First-principles data

hexagonal SiC (P6₃mc), N_Si at the Si core of the basal-plane 90° Shockley partial dislocation, 4H polytype, Burgers vector 1/3⟨1-100⟩, line along ⟨11-20⟩, glide plane (0001), core structure: glide set, with the single-period reconstruction, one defect per 12.3 Å of line; DFT (r2SCAN) (remark: not checked against measurements); +1/0 charge-state transition energy at the dislocation core, referenced to the bulk valence band edge: 0.78 eV; 0/-1 charge-state transition energy at the dislocation core, referenced to the bulk valence band edge: 1.52 eV; (+1/0) transition level above the bulk valence band maximum for the defect in bulk material: 1.33 eV; (0/-1) transition level above the bulk valence band maximum for the defect in bulk material: 1.83 eV